DFT results

Au2Mo [P6/mmm] by EAM (force field) => shear modulus (VRH average) 43.31 GPa, aggregate Young's modulus Y (VRH) 120.2 GPa, second-order elastic constant C11 264.6 GPa, second-order elastic constant C12 160.3 GPa, second-order elastic constant C13 122.4 GPa, second-order elastic constant C33 267.9 GPa
KCsP3 [Fmmm] by TPSS => computed VBM–CBM gap 0.9 eV